Simulation summary

* gallium nitride, Mn substituting for Ga paired with Al substituting for Ga (Mn_Ga–Al_Ga), charge -1, spin 5/2, about C1 symmetry, nucleus: Mn with 4 N at 2.07 to 2.08 Å, part of the defect and with the most spin: DD-PBE0 on HSE06 geometries (remark: transition-metal guests' couplings missed their lab check; the orbital term is left out, and may be large) isotropic ⁵⁵Mn hyperfine coupling a -104 MHz, axial ⁵⁵Mn hyperfine coupling b (A∥ = a + 2b) 0.28 MHz
* 3C-silicon carbide, Mn substituting for Si (Mn_Si), 3C polytype, charge -1, spin 2, about Cs symmetry, nucleus: Mn with 4 C at 2.01 to 2.02 Å, part of the defect and with the most spin: DFT-HSE06 (remark: transition-metal guests' couplings missed their lab check; the orbital term is left out, and may be large) isotropic ⁵⁵Mn hyperfine coupling a -71.0 MHz, axial ⁵⁵Mn hyperfine coupling b (A∥ = a + 2b) 5.41 MHz